the reaction W(CH3C(CH2)(CH3)N)((CH3)3CN)(N(CH3)2)2* → W((CH3)3CN)(N(CH3)2)2* + CH3C(CH2)(CH3)N* on W(110); harmonic transition-state theory on rev-vdW-DF2 (remark: this method missed its lab check on barriers; the barrier may be far too high, as the top wasn't joined to the reactant; no saddle, as the path falls straight to the products); log10 of the forward rate coefficient in s⁻¹ at 200 °C 6.0; log10 of the forward rate coefficient in s⁻¹ at 300 °C 7.3; log10 of the forward rate coefficient in s⁻¹ at 400 °C 8.2; log10 of the backward rate constant in site⁻¹ s⁻¹ at 300 °C and unit coverages -5.5
monoclinic hafnium oxide, C_O-Ta_Hf, charge +3, on the O site with 3 Hf at 2.04 to 2.14 Å, atom: Ta with 6 O at 1.96 to 2.29 Å and 1 C at 2.03 Å, part of the defect; r2SCAN ΔSCF (remark: such values missed their lab check, which had only other elements; the frozen core may make Ta's shifts 10 to 20% too large); ΔEB(Ta 4f) relative to Ta_Hf (q = +1) -0.36 eV; Ta 4f initial-state CLS vs. Ta_Hf (q = +1) -0.33 eV; final-state contribution to the Ta 4f core-level shift relative to Ta on the Hf site in charge state +1 -0.03 eV
H2O2 on F-functionalized α-cristobalite SiO2(101) (4.9 F per nm²), molecularly adsorbed at 0.61 per nm²; r2SCAN+rVV10; q_ads (Bader, net) 0.01 e; adsorbate-induced shift of the vacuum level -0.35 eV
amorphous oxide of Ga and Zn in the atomic ratio 1:1, 12 O atoms (those within 4 Å of the defect) at an O vacancy holding one H (charge +1; as H on metal; the missing O was bonded to 1 Ga and 3 Zn; nearest metals Zn at 1.7 Å, Zn at 2.0 Å, Ga at 2.1 Å, Zn at 2.9 Å and Ga at 3.4 Å); DFT-r2SCAN (remark: not checked against measurements; a learned potential made the glass; without the cell's charged background, about 0.2 eV higher per unit of positive charge); mean O 1s ΔBE (initial state, same atoms, defective minus defect-free) 0.13 eV
gaseous SiCl2Br, name: bromodichlorosilyl radical; binary-encounter-Bethe (BEB) theory on G0W0 levels//ωB97X-D3(BJ) (remark: not checked against measurements); position of the maximum in the electron ionisation cross-section 64 eV
polar o-ZrO2 with 6.25% of the cations replaced by Nd and 1.56% of the O sites left vacant as compensation, one Zr30Nd2O63 quasi-random supercell as a single-domain (001) film, equibiaxial strain of 0%, Voigt axes set with 1 on the long axis and 3 on the polarization vector counted from the fluorite structure; r2SCAN+rVV10 (remark: not checked against measurements); C44 82 GPa; C55 76 GPa; C66 108 GPa
zincblende SiGe, V_Ge-H_i, chemically ordered alloy, total spin moment of 1 μ_B in the 0 charge state and 0 μ_B in the -1 charge state; DD-r2SCAN (remark: the same atoms are lower as another defect; the spin is unsure); offset ΔQ of the potential energy curve minima for charge states 0 and -1 5.44 amu^½ Å; max. atomic displacement, 0/-1 0.51 angstrom
addition channel of the gas-phase WOCl4 + HF reaction leading to W(OH)Cl4F; ωB97M-V//ωB97X-D3(BJ) (remark: not checked against measurements); enthalpy of reaction at 298 K 0.6 kJ/mol; ΔG_rxn (100 °C, 1 bar) 47.6 kJ/mol; ΔG_rxn (200 °C, 1 bar) 60.3 kJ/mol; ΔG_rxn (300 °C, 1 bar) 73.0 kJ/mol; ΔG_rxn (400 °C, 1 bar) 85.5 kJ/mol
(Mg, Zr)-codoped w-AlN with Mg on 8.33% and Zr on 8.33% of cation sites, (0001) film, +2% biaxial strain, one Al40Mg4Zr4N48 SQS, lowest-barrier unconstrained switching path found, 48 f.u.; DFT-r2SCAN (remark: not checked against measurements); ΔEsw (switching barrier) 68.9 meV per formula unit
amorphous InGaZnO4 with 6.9 OH per nm², band of the O-H stretch of OH bonded to two Zn (one mode per cell) at the reacting site after the step O-H* + O-SiH2(NHtBu)* → (O)2SiH2* + tBuNH2 (earlier: SiH2(NHtBu)2 binds at O-H and loses NHtBu as tBuNH2), 1.2 nm² cell; rev-vdW-DF2 (remark: not checked against measurements; one small patch, and a learned potential made the glass; the product may have lower forms); IR intensity per cell with the field normal to the surface 23 km/mol
Al(N(CH3)2)3 adsorbed on Al/Sc-terminated Al3Sc(111) precovered with 5.4 I per nm², lateral cell area: 2.03 nm²; optB88-vdW//rev-vdW-DF2 (remark: the same calculation in rev-vdW-DF2 missed its lab check on clean surfaces; the surface itself rearranges; it binds differently on the clean surface); adsorption energy difference from the bare surface (positive if weaker) 1.07 eV
antiferrodistortive strontium titanate, Ir_Ti, charge +1, spin 1, about C1 symmetry, nucleus: Ti with 6 O at 1.86 to 2.11 Å, 3.99 Å from the atom with the most spin, mean of 2 alike; DFT-HSE06 (remark: hardly checked against measurements for such a metal; some of the distortion may be the host's own); ⁴⁷Ti isotropic hyperfine coupling constant 0.57 MHz; ⁴⁷Ti anisotropic hyperfine coupling b (A∥ = a + 2b) -0.03 MHz
ruthenium monosilicide (RuSi) (space group Pm-3m, #221), vacancy-assisted lithium migration, substitutional on the Ru site, paired with V_Ru; optB86b-vdW on r2SCAN geometries (remark: not checked against measurements); Eb(solute–vacancy), with Eb > 0 for attraction 0.10 eV
In-Ga-Zn oxide (amorphous, 2:1:1 metal atomic ratio), O atom (bonded to 3 In; 3.45 Å from the defect) at interstitial H (charge +1; as a hydroxyl; nearest metals Zn at 2.6 Å, In at 2.7 Å, In at 3.0 Å, In at 3.0 Å and In at 3.0 Å); LAK on r2SCAN geometries (remark: such values missed their lab check; a learned potential made the glass; includes a lasting rearrangement of the glass); ¹⁷O quadrupolar coupling constant C_Q 4.47 MHz
4H-silicon carbide, substitutional chlorine impurity at the carbon site neighboring a substitutional vanadium impurity at the silicon site, 4H polytype, charge +2, spin 1, on the quasi-cubic site of C and the quasi-cubic site of Si, about C3v symmetry, nucleus: Si with 4 C at 1.85 to 1.93 Å, 2.68 Å from the atom with the most spin, mean of 3 alike; PBEsol on HSE06 geometries (remark: the isotropic part lacks core polarization); isotropic ²⁹Si hyperfine parameter A_iso -19.7 MHz; ²⁹Si dipolar hyperfine coupling T (A∥ = a_iso + 2T) -0.81 MHz
non-crystalline GeSe2, reaction Ge-Se + HF → Ge-F + H-Se of one molecule with one Ge-Se bond, for one 2.44 Å Ge–Se bond chosen for its low-energy transition state, attacked Ge coordinated by 2 Se, leaving Se by 2 Ge, Ge–Se–Ge angle 94°; PBE0-D3(BJ) on r2SCAN+rVV10 geometries (remark: a learned potential made the glass); calculated Γ-point band gap of the cell before the molecule is introduced 2.39 eV; calculated Eg(Γ) of the cell in the reactant complex 2.41 eV
bare In0.5Ga0.5As(110), etch step ClF3(g) → ClF (near the surface, with no covalent bond to it) + F (on 1 As) + F (on 1 In) (ClF3 breaking its Cl-F bond), 1.46 nm² cell; HSE06-D3(BJ)//r2SCAN+rVV10 (remark: a lower product lies off this path; its k-points omit Γ, so the gap may be too wide; the alloy is an ordered stand-in); calculated Eg of the thin slab with adsorbed products, surface states included 1.97 eV
niobium (Nb) (space group Im-3m, #229), isolated 1.82 nm thick (111) slab, decomposed using atomic-sphere projections, conduction along [10-1] at 300 K, film of 19 atomic planes; DFT-r2SCAN (remark: magnetic here, unlike the bulk, perhaps spuriously; functionals differ widely on its moments); fraction of the ballistic conductance carried by layer 1 from the top 4.8 %; fraction of the ballistic conductance carried by layer 2 from the top 4.7 %; fraction of the ballistic conductance carried by layer 3 from the top 3.5 %; fraction of the ballistic conductance carried by layer 4 from the top 4.6 %; fraction of the ballistic conductance carried by layer 5 from the top 4.6 %; fraction of the ballistic conductance carried by layer 6 from the top 5.3 %
hydroxylated β-Ga2O3(010), with 5.8 terminal OH and 5.8 bridging OH per nm², etch step *Ga + *OH + HF(g) + NH3(g) → *Ga-F + H2O(g) + NH3(g) (HF turning OH into H2O, with NH3 as the proton's relay), 1.37 nm² cell; r2SCAN+rVV10 (remark: not checked against measurements; a barrierless path may exist; a better way to the gas may need less; a higher saddle may lie on the way; no saddle was found); activation barrier with respect to the path's initial configuration 2.41 eV; overall activation energy (maximum energy rise from any state to any later state, desorption included) 2.41 eV
reaction Mo((CH3)3CN)2(N(CH3)2)* → Mo((CH3)3CN)2* + N(CH3)2* on Mo/Si-terminated tetragonal MoSi2(110); harmonic transition-state theory on rev-vdW-DF2 (remark: this method missed its lab check on barriers); log10 of the forward rate coefficient in s⁻¹ at 200 °C 9.3; log10 of the forward rate coefficient in s⁻¹ at 300 °C 10.0; log10 of the forward rate coefficient in s⁻¹ at 400 °C 10.6; log10 of the backward rate constant in site⁻¹ s⁻¹ at 300 °C and unit coverages 6.7
the reaction Si3H8* + I* → SiH3SiH2SiH2* + HI* on Si-terminated NbSi2(10-12) precovered with 5.2 I per nm², 1.53 nm² cell; RPBE//rev-vdW-DF2 (remark: the barrier may be too high, as the path starts above the reactants' lowest state; the surface itself rearranges; it binds differently on the clean surface; the clean surface's value is doubtful); ETS(covered) − ETS(clean), both relative to the gas phase 1.52 eV
cubic yttrium oxide (space group Ia-3, #206), Cu_Y, charge +2, spin 1, on the Y site with 6 O at a mean 2.28 Å, about C1 symmetry, nucleus: Y with 6 O at 2.18 to 2.36 Å, 2.27 Å from the atom with the most spin; PBEsol on HSE06 geometries (remark: a lower, rearranged state exists); N↑ − N↓ in the atom's Voronoi cell -0.012 electrons
outward diffusion of N at the Ru(10-11) surface, 1.5 N atoms/nm², from its most stable site up to 2.15 Å deep to that on the surface; RPBE on rescaled rev-vdW-DF2 geometries (remark: the same calculation in rev-vdW-DF2 missed its lab check); overall barrier height excluding zero-point energy 0.16 eV
Cl-terminated Si(100)-(2×1) (one Cl per dimer atom), Al atom (in C6H18AlN3; bonded to 3 N, and to Cl of the surface) of reacted Al(NMe2)3 (turned into C6H18AlClN3 (with Cl from the slab, on Si)), adsorption density 0.85 nm⁻²; HSE06 ΔSCF on r2SCAN+rVV10 geometries (remark: its lab check passed, but had no case like this; its calibration, in a metal, may not carry over; other products may be lower); Al 2p3/2 binding energy (referenced to the vacuum level of the adsorbate-free surface, calibrated to one measured line) 78.10 eV